DFT results

KBaSbS4 (space group P21/m) was studied in r²SCAN+rVV10, where its VB1–VB2 splitting equals 0.14 eV. CsKTl2Te2 (space group P-3m1) was studied in r²SCAN+rVV10, where its VB1–VB2 splitting equals 0.00 eV.